First-principles data

Q: What does HSE give for neutral Te on the Se site (site 1 of 2) in ordered CdS$_{0.25}$Se$_{0.5}$Te$_{0.25}$ (Pma2, No. 28) (32 atoms per supercell, pure elements as reference)?
A: The defect formation enthalpy ΔH$_f$ is 0.46 eV.

Task: estimate the r2SCAN+rVV10 result for neutral K on the Pb site in K$_2$PbHfSe$_4$ (P2/m, No. 10) (cell size N$_{atoms}$ = 32).
Answer: computed widest band gap in the vicinity of the Fermi level 0.894 eV and computed HOMO-LUMO energy gap ΔE$_{HL}$ 0.000 eV

Q: What does GGA-PBEsol give for PbRuO$_3$ (P6$_3$mc, No. 186)?
A: The atomic volume is 14.7 Å³ per atom.

Q: What does SCAN give for ScLaSe$_3$ (P2$_1$/m, No. 11) (remark: doubtful: it includes the strain energy of another functional's geometry)?
A: The E$_f$ is -2.05 eV atom⁻¹.

Task: estimate the GGA-PBEsol result for neutral Sb on the Ni site (5-fold site) in Sr$_2$PtNi$_3$Sb$_4$ (P-4m2, No. 115) (30 atoms per supercell, pure elements as reference).
Answer: defect formation enthalpy ΔH$_f$ 1.67 eV

Q: What does HSE give for the Rb$_2$Pt$_3$S$_4$(110) surface (Fmmm, No. 69) (8.3-Å-thick slab)?
A: The workfunction is 4.40 eV.

Q: What does GGA-PBEsol give for Ga on the Ge site in LaAg$_2$SnGe (I4mm, No. 107) (sublattice concentration 1/5)?
A: The average DOS within approximately ±0.4 eV of the Fermi level is 0.298 states/eV per atom.

Q: What does CHGNet 0.3.0 (machine-learned potential) give for the (001) surface of EuCrO3 (Pnma) (8.0 Å film) (remark: not the ground state)?
A: The surface energy γ is 0.84 J/m^2.